DFT results

r2SCAN shifted to the HSE06 gap predicts that Gd2NF3 (C2/m) has a n(0) of 1.91, a clamped-ion dielectric permittivity ε(∞) of 3.63, a refractive index n (λ = 589 nm) of 1.94, an optical birefringence (λ → ∞) of 0.068, a Δn at 589 nm of 0.077 and an Abbe value of 34.
r2SCAN shifted to the HSE06 gap gives KLiBaF4 (Cmcm) a n(0) of 1.49, a clamped-ion dielectric permittivity ε(∞) of 2.21, a refractive index n (λ = 589 nm) of 1.50, an optical birefringence (λ → ∞) of 0.010, a Δn at 589 nm of 0.010 and an Abbe value of 96.
r2SCAN+rVV10 shifted to the HSE06 gap gives C16H12CuN4O4 (C2/c) a n(0) of 1.74, a clamped-ion dielectric permittivity ε(∞) of 3.03, a refractive index n (λ = 589 nm) of 1.78, an optical birefringence (λ → ∞) of 0.192, a Δn at 589 nm of 0.205 and an Abbe value of 28.
r2SCAN shifted to the HSE06 gap predicts that SrZrN2 (P4/nmm) has a n(0) of 2.44, a clamped-ion dielectric permittivity ε(∞) of 5.96, a refractive index n (λ = 589 nm) of 2.63, an optical birefringence (λ → ∞) of 0.140, a Δn at 589 nm of 0.072 and a direct absorption onset at α = 1 μm⁻¹ of 2.31 eV.
r2SCAN+rVV10 shifted to the HSE06 gap predicts that Sr2MgBr6 (P2_1/c) has a n(0) of 1.86, a clamped-ion dielectric permittivity ε(∞) of 3.45, a refractive index n (λ = 589 nm) of 1.89, an optical birefringence (λ → ∞) of 0.013, a Δn at 589 nm of 0.013 and an Abbe value of 35.
r2SCAN+U shifted to the HSE06 gap gives PbMn(PO4)2 (C2/m) a n(0) of 2.03, a clamped-ion dielectric permittivity ε(∞) of 4.11, a refractive index n (λ = 589 nm) of 2.12, an optical birefringence (λ → ∞) of 0.097, a Δn at 589 nm of 0.139 and an Abbe value of 13.
r2SCAN shifted to the HSE06 gap gives Sr3Cu2Cd2P4 (P-3m1) a n(0) of 3.11, a clamped-ion dielectric permittivity ε(∞) of 9.67, a refractive index n (λ = 589 nm) of 3.78, an optical birefringence (λ → ∞) of 0.188, a Δn at 589 nm of 0.327 and a direct absorption onset at α = 1 μm⁻¹ of 1.81 eV.
r2SCAN+rVV10 shifted to the HSE06 gap gives C10H26Cl2N6NiO8 (P-1) a n(0) of 1.66, a clamped-ion dielectric permittivity ε(∞) of 2.76, a refractive index n (λ = 589 nm) of 1.69, an optical birefringence (λ → ∞) of 0.266, a Δn at 589 nm of 0.295 and an Abbe value of 35.
r2SCAN shifted to the HSE06 gap gives HgNp(PO4)2 (C2/m) a n(0) of 1.70, a clamped-ion dielectric permittivity ε(∞) of 2.89, a refractive index n (λ = 589 nm) of 1.72, an optical birefringence (λ → ∞) of 0.068, a Δn at 589 nm of 0.072 and an Abbe value of 49.
r2SCAN shifted to the HSE06 gap predicts that Na3AuIn3O8 (C2/m) has a n(0) of 2.08, a clamped-ion dielectric permittivity ε(∞) of 4.34, a refractive index n (λ = 589 nm) of 2.58, an optical birefringence (λ → ∞) of 0.307, a Δn at 589 nm of 1.158 and a direct absorption onset at α = 1 μm⁻¹ of 2.11 eV.
r2SCAN+rVV10 shifted to the HSE06 gap gives C20H17ClN2O4 (P1) a n(0) of 1.81, a clamped-ion dielectric permittivity ε(∞) of 3.27, a refractive index n (λ = 589 nm) of 1.87, an optical birefringence (λ → ∞) of 0.256, a Δn at 589 nm of 0.317 and an Abbe value of 17.
r2SCAN+rVV10 shifted to the HSE06 gap predicts that TaWTeSe3 (Pm) has a n(0) of 5.12, a clamped-ion dielectric permittivity ε(∞) of 26.2, a refractive index n (λ = 589 nm) of 3.54, an optical birefringence (λ → ∞) of 2.371, a Δn at 589 nm of 0.902 and a direct absorption onset at α = 1 μm⁻¹ of 0.64 eV.